Compound  Symmetry  Method  net magnetic moment μ [μB/atom]
Na₂WTcO₆ (sodium tungsten technetium oxide)  No. 2  DFT-r2SCAN  0.00
NbI3Br2  P-1  r2SCAN+rVV10  0.00